Simulation summary

Task: estimate the DFT-PBEsol result for CuRuAl2 in P4/mmm, No. 123 (superlattice, 3/3 stacking).
Answer: density of states N(E) averaged over approximately EF ± 0.4 eV 0.440 states/eV per atom

Q: What does DFT-PBEsol give for BaPtGaSnGe in Aem2 (1 + 1 superlattice)?
A: The density of states N(E) averaged over approximately EF ± 0.4 eV is 0.353 states/eV per atom.